Computed values

Q: What does DFT-r2SCAN give for GdTa3O9 in #11?
A: The mean Bader basin volume (Gd) is 14.3 Å³, the mean Bader basin volume (Ta) is 9.1 Å³ and the mean Bader basin volume (O) is 13.5 Å³.

Task: estimate the r2SCAN+rVV10 result for Cs3Pb2Br9 in #164.
Answer: interband ε2 (3 eV) 3.7 and interband ε2 (5 eV) 3.2

Task: estimate the r2SCAN + SOC result for Cu2Al2TeSe3 in #5.
Answer: r2SCAN gap with the coupling 1.34 eV

Q: What does DFT-r2SCAN give for Cu15ZnAl4 in #123?
A: The formation energy is -0.17 eV per atom.

Task: estimate the DFT-r2SCAN result for YAg3Sc2Se6 in C2/m.
Answer: hole mass (at 9° from a) 0.30 m_e, hole mass (along b) 0.38 m_e and hole mass (at 9° from the normal to the ab plane) 0.68 m_e

Task: estimate the DFT-r2SCAN result for Sr2Pd5Cu5 in #47.
Answer: mean Bader charge (Sr) 1.41 e, mean Bader charge (Pd) -0.54 e and mean Bader charge (Cu) -0.03 e

Q: What does DFT-HSE06 give for Ag3PaCl8 in #21?
A: The computed least direct gap is 2.68 eV, the computed band gap with spin-orbit coupling is 2.43 eV and the computed least direct gap with spin-orbit coupling is 2.43 eV.

Q: What does DFT-r2SCAN give for Sn3W(PO4)6 in #146?
A: The gap slope with pressure is -1.5 meV/GPa, the computed gap slope with log volume is 0.09 eV, the computed least direct gap slope with log volume is -0.31 eV and the hydrostatic bulk modulus is 58.0 GPa.

Task: estimate the r2SCAN+U result for MnP3O9 in Cc.
Answer: site moments (Mn) 3.36 μB

Q: What does DFT-r2SCAN give for Ta2Pd in #69?
A: The reflectance (450 nm) is 56 %, the reflectance (550 nm) is 61 %, the reflectance (633 nm) is 61 % and the reflectance (650 nm) is 62 %.

Q: What does DFT-r2SCAN give for HfTiAs2 in #186?
A: The computed band gap is 0.00 eV.

Task: estimate the r2SCAN+U result for RbK2NpCl6 in #14.
Answer: formation energy -2.32 eV per atom

Q: What does DFT-r2SCAN give for HfZr5Ga3 in #193?
A: The wavelength (dip in reflectance) is 610 nm and the reflectance (dip in reflectance) is 49 %.

Task: estimate the DFT-r2SCAN result for Y3Mg7Pt4 in #12.
Answer: permittivity at 633 nm (ε1) -11 and permittivity at 633 nm (ε2) 15

Q: What does DFT-r2SCAN give for ScZrCSe in #164?
A: The interband ε2 (3 eV) is 9.5 and the interband ε2 (5 eV) is 9.8.

Q: What does DFT-r2SCAN give for K3SbBr2F6 in C2/m?
A: The volume is 25.1 Å³ per atom.